Simulation summary

Calculations on cubic Fe3CoN4 (iron cobalt nitride) [P-43m, no. 215] with r2SCAN yield a density of states within about 0.2 eV of the Fermi level of 0.430 states/eV per atom.

Calculations on rhombohedral Mg3Cu2In2 intermetallic [R-3m, no. 166] with HSE06 yield a density of states within about 0.2 eV of the Fermi level of 0.253 states/eV per atom, a shear modulus (Hill average) of 22.68 GPa, a Young's modulus (Hill average) of 59.91 GPa, an elastic constant C11 of 108.3 GPa, an elastic constant C12 of 64.47 GPa and an elastic constant C13 of 22.43 GPa.